DFT results

| Compound | Symmetry | Case | Method | Remark | Result |
|---|---|---|---|---|---|
| Al₂Zr₉Sc | P4/mmm, tetragonal | neutral missing Zr atom (site 4 of 4), 24-atom simulation cell | DFT-r2SCAN | - | mean outward relaxation of the nearest neighbours around the defect -0.016 Å; maximum host-atom displacement Δr_max 0.230 Å |
| Ti₂HfSb | - | (001) slab, around 8 Å in thickness, indices relative to the ordered structure's axes, outermost Ti exchanged for Zr | DFT-r2SCAN | doubtful | magnetization M 0.2 μB/atom |